First-principles data

DFT (r2SCAN) run on Sr3Pb2Be4Ti4O17 (C2) finished: shear modulus G = 69 GPa, elastic modulus (E) = 178 GPa
DFT (r2SCAN) run on YScTi (P63/mmc) finished: shear modulus G = 28 GPa, elastic modulus (E) = 72 GPa
Boltzmann equation in PET-MAD, on a structure that the potential relaxed and DFT didn't run on HgCdS2 (I-42d), temperature: 300, grain: 50 finished: κ_l,avg (grain size 50 nm, 300 K, MLIP-BTE) = 0.53 W/(m K)
Boltzmann equation in PET-OMat, on a structure that the potential relaxed and DFT didn't run on CuHgO2 (C2/m), temperature: 300, grain: 50 finished: relative coherence contribution to the lattice thermal conductivity at 300 K (BTE, machine-learned potential) = 1.16 %, four-phonon scattering rate normalized to the total rate for heat-carrying phonons at 300 K (BTE with MLP force constants) = 12.4 %, cutoff MFP giving half of the total lattice thermal conductivity at 300 K by the BTE with a machine-learned force field = 26.0 nm, κ_ph(300 K) along a from Boltzmann transport with a machine-learned force field = 3.23 W/(m K), bb component of the lattice thermal conductivity tensor at 300 K (BTE with MLIP force constants) = 16.88 W/(m K), κ_L along c at 300 K (MLIP-BTE) = 10.36 W/(m K)
r2SCAN, harmonic run on δ-dinickel silicide finished: lowest zone-center optical phonon frequency from r2SCAN (imaginary modes shown as negative) = 111 cm-1, highest optical phonon frequency at the Gamma point calculated with r2SCAN without LO/TO splitting = 398 cm-1, r2SCAN frequency of the softest cell-doubling mode (imaginary shown as negative) = 66 cm-1, frequency of the leading phonon instability in r²SCAN (negative, 0 if no mode is unstable) = 0 cm-1, r²SCAN maximum phonon frequency ω_max = 415 cm-1, ⟨ω_ph⟩ (r2SCAN) = 241 cm-1
DFT (r2SCAN) run on IrPtGa3 (P-4c2) finished: formation energy = -0.6 eV/atom
r2SCAN+rVV10 run on TlCuS (P4/nmm) finished: calculated bandgap energy = 0.3 eV
hybrid DFT (HSE06) run on Cs8KYZr3Sb8 (C2) finished: calculated bandgap energy = 1.1 eV
PBE0 run on BaSrTiSnO6 (F-43m) (remark: without LO-TO splitting) finished: ω_max(Γ) = 812 cm-1
r2SCAN+U run on KFePtO4 (Pmmn) finished: magnetic moment per atom = 0.0 Bohr magnetons per atom
r2SCAN+U+rVV10 run on PtVF8 (Pmna) finished: magnetic moment per atom = 0.0 Bohr magnetons per atom
DFT (r2SCAN) run on Ni2BeZn (P4/mmm) finished: V/N = 10 Å³ per atom
r2SCAN+rVV10 run on Na2MgSiS4 (C2/c) finished: formation energy = -1.3 eV/atom
DFT (r2SCAN) run on Cu6Zn6Al (Fmm2) finished: V/N = 13 Å³ per atom
DFT (r2SCAN) run on Ga2OF4 (0001) (P-3c1) (remark: may be polar) finished: surface energy per unit area = 2.8 J m⁻²
r2SCAN+rVV10 run on KAsSeS (Cc) finished: magnetic moment per atom = 0.0 Bohr magnetons per atom
the Bethe-Salpeter equation for an X-ray absorption spectrum (on r2SCAN's bands) run on Cs(OF2)(PF6) (P21/m), element: O finished: O K-edge XANES first-peak cross section (BSE) = 10.48 Mb
DFT (r2SCAN) run on ScNb5Cu3 (P4/nmm) finished: formation energy = -0.1 eV/atom
linear response in r2SCAN run on TiTc3 (Fm-3m), spin-orbit: if heavy finished: EPC constant λ = 0.94
DFT (r2SCAN) run on Sc2Tc3Ni (R-3m) finished: formation energy = -0.4 eV/atom
HSE06, on the structure from r2SCAN+U, of the electrons alone, at long wavelengths run on Mg3NiO4 (Pm-3m) finished: birefringence Δn = 0.000, refractive index n = 1.882
DFT (r2SCAN) run on CaLuAlSi2 (Pnma) finished: electrical resistivity at 300 K = 25 micro-ohm cm
Boltzmann equation in r2SCAN run on Sr3BN3 (P4/mmm), temperature: 300 finished: average κ_L at 300 K (BTE, r2SCAN) = 4.79 W/(m K), minimum over directions of the lattice thermal conductivity κ_l at 300 K from r2SCAN Boltzmann transport = 3.32 W/(m K), anisotropy factor κ_lat(max)/κ_lat(min) at T = 300 K from the BTE with the r2SCAN meta-GGA = 1.67, ⟨Γ/ω⟩ (phonon BTE, r2SCAN, 300 K) = 2.68 %, relative coherence contribution to the lattice thermal conductivity at 300 K (BTE, r2SCAN) = 3.46 %
r2SCAN+U run on Na6Cu3Ti2GeO12 (C2/m) (remark: the magnetic order is undecided) finished: magnetic moment per atom = 0.1 Bohr magnetons per atom